Calculated properties

According to PW91, CuPt-ordered In₀.₅Al₀.₅P has an electron effective mass m* of 0.32 m₀.
According to PBE, Mg₂TiGeO₆ [R3] (-3% biaxial strain in the (0001) plane, other dimensions held) (remark: doubtful: the differences between the cells may be largely numerical noise or rounding) has an electron effective mass m* of 1.63 m₀.
According to PBEsol, Mg₃Al₂N₄ [C2/c] (+1.2% uniaxial strain along [100]) has an electron effective mass m* of 0.27 m₀.
According to LDA, Mg₃Y₂As₄ [P4̄3m] has an electron effective mass m* of 0.40 m₀.